First-principles data

Cr₆CoRu (Pm3̄)
functional: RPA@PBEsol
remark: doubtful: it includes the strain energy of another functional's geometry
E_mix (ref. Cr₃Ru and Cr₃Co, both Pm3̄n): 41.34 meV/atom